Computed values

* shorted metal-ferroelectric-metal structure of Pca2_1 HfO2(111) with Ru(0001) as top and bottom electrodes, 6 cation planes thick, hcp Ru strained to fit the film, abrupt single-domain model, polarization counted from cubic fluorite, with 1/2 F added for each outermost cation at its top interface: RPBE on r²SCAN+rVV10 geometries (remark: not checked against measurements; such voltages were far off in lab checks, mostly with the wrong sign) built-in bias V_bi (TE minus BE electron barrier, D = 0) 0.17 V
* a shorted capacitor of polar (Pca21) ZrO2 (001) between W(110) electrodes, 8 cation planes thick, bcc W strained to fit the film, abrupt single-domain model, polarization counted from cubic fluorite, with 1/2 O removed and 1/2 F added for each outermost cation at its top interface: LDA on r²SCAN+rVV10 geometries (remark: not checked against measurements; such voltages were far off in lab checks, mostly with the wrong sign) built-in bias V_bi (TE minus BE electron barrier, D = 0) -0.25 V